Calculated properties

Crystal & Symmetry & Case & Theory & Shear modulus [GPa] & E-modulus [GPa] \\
\hline
Na2CuAu3 & R-3m & - & r2SCAN & 34 & 89 \\
BrHg$_2$NaO$_2$ & #15 & - & r2SCAN+rVV10 & 11 & 31 \\
CsF$_3$Nb & #221 & - & r2SCAN & 25 & 66 \\
CdLiSb & #216 & - & r2SCAN+rVV10 & 18 & 49 \\
rock-salt ScN & Fm-3m & - & r2SCAN & 169 & 401 \\
CoGa$_2$IrY & #129 & no spin & PBE & 29 & 81 \\
L21 GaHfNi$_2$ & - & - & r2SCAN & 39 & 108 \\
BrCeN & #129 & - & r2SCAN & 25 & 60 \\
Cr$_2$MnNiO$_6$ & #146 & - & r2SCAN+U & 120 & 306 \\
SrBeSi & P-6m2 & - & r2SCAN & 49 & 114 \\
Hf$_6$OPt$_2$ & #139 & - & r2SCAN & 48 & 131 \\
CeS$_2$Sc & #164 & - & PBE & 53 & 130 \\